Computed values

Within MN12-L, HgTe (space group P3221) (under uniaxial strain of -3.6% in the [0001] direction) is found to have a median optical transition energy E_med of 2.912 eV.

RuCo2NiGe4 (space group Pm) was studied in MACE-MPA-0 (machine-learned potential) (remark: without LO-TO splitting), where its highest Γ-point phonon frequency equals 258 cm^-1.